Simulation summary

cubic PtGe (No. 198) by r2SCAN+SOC → average DOS within approximately ±0.2 eV of the Fermi level 0.291 states/eV per atom
monoclinic FePt2Ni2 (No. 12) by PBEsol+SOC → average DOS within approximately ±0.4 eV of the Fermi level 1.241 states/eV per atom, highest spin moment of any atom 2.737 Bohr magnetons, highest atom-resolved orbital moment mL in absolute value 0.051 Bohr magnetons
cubic LiNi2Sb (No. 225) by LDA (VWN) → average DOS within approximately ±0.2 eV of the Fermi level 0.556 states/eV per atom, average vF 5.641 10⁵ m/s
cubic IrRhCdGa (No. 216) by PET-OMAD-S (machine-learned potential) → atomic volume 14.8 Å^3/atom
trigonal Hf2PtS4Se2 (No. 156) by mBEEF (remark: doubtful: it includes the strain energy of another functional's geometry) → ΔEf -1.21 eV per atom
orthorhombic MnNiO2 (No. 65) by HSE06 (remark: doubtful) → magnetic moment 1.25 μB per atom
rhombohedral V4W (No. 166) by PET-OMat-S (machine-learned potential) → elastic constant C44 43.58 GPa, Poisson's ratio (Voigt–Reuss–Hill average) 0.423, polycrystalline P-wave velocity 4.998 km s⁻¹, aggregate shear-wave velocity VS 1.828 km s⁻¹, Debye characteristic temperature from elastic data 256.5 K
fcc Al, -3.6% uniaxial strain parallel to [111] by OFR2 → calculated band gap 0.00 eV [lab value: unstrained Al (Fm-3m): band gap 0 eV (a metal, no gap)]
monoclinic MnVCo6In4 (No. 12) by BLYP → average DOS within approximately ±0.4 eV of the Fermi level 0.739 states/eV per atom, spin polarisation in the vicinity of the Fermi level 1.01 %, highest spin moment of any atom 2.948 Bohr magnetons
Mg2CaBN3 (P63/mmc), -1% biaxial strain in the (0001) plane by r2SCAN → ε⊥ (normal to the (0001) plane) 0.288 %
B2 VRu (Pm-3m) by PBEsol → average DOS within approximately ±0.2 eV of the Fermi level 1.593 states/eV per atom, average vF 3.049 10⁵ m/s, arithmetic mean of the Voigt and Reuss shear moduli 88.45 GPa, E_VRH 239.8 GPa, elastic constant C11 361.6 GPa, elastic constant C12 234.9 GPa
orthorhombic SnO (No. 31), [100]–[010] shear strain: +1.5% by r2SCAN+rVV10 → lowest optical phonon frequency at Γ (imaginary shown as negative) 103.1 1/cm